| Crystal | Symmetry | Theory | Calculated energy by which the lowest direct gap exceeds the band gap with the DD-RSH-CAM functional [eV] |
|---|---|---|---|
| monoclinic KNa2BP2 | C2/m, #12 | DD-RSH-CAM | 0.26 |
| rhombohedral KBi3O6 (potassium bismuth oxide) | R3, #146 | DD-RSH-CAM with spin-orbit coupling | 0.48 |
| orthorhombic Rb2Ag2SeS | Amm2, #38 | DD-RSH-CAM with spin-orbit coupling | 0.45 |
| orthorhombic LiGaTeCl2 | Pmn21, #31 | DD-RSH-CAM with spin-orbit coupling | 0.16 |
| Cs2NaAsI6 | Fm-3m | DD-RSH-CAM with spin-orbit coupling | 0.26 |
| tetragonal HgIn2Se4 (mercury indium selenide) | I-4, #82 | DD-RSH-CAM with spin-orbit coupling | 0.00 |
| RbH | Cmcm | DD-RSH-CAM with spin-orbit coupling | 0.21 |